Computed values

We ran hybrid DFT (HSE06) on a (100) film of PdCu3 (about 7 Å thick) and found that its DOS within ~0.2 eV of E_F is 0.229 states/eV per atom. When a (010) thin film of TiSi (t ≈ 8 Å, outermost Ti atoms replaced with Nb) is calculated with r2SCAN+rVV10, the DOS within ~0.2 eV of E_F is 0.746 states/eV per atom. We ran r2SCAN+D3(BJ)+SOC on the (010) surface of La5Ag4 [C2/m] (6.0 Å film) and found that its DOS within ~0.2 eV of E_F is 1.092 states/eV per atom. When a (11-20) thin film of Ni2PdPt (film thickness ~8 Å) is calculated with optB88-vdW, the DOS within ~0.2 eV of E_F is 1.621 states/eV per atom, the electron spin polarization in an energy window around E_F is -65.57 % and the largest atomic spin magnetic moment is 0.902 μB.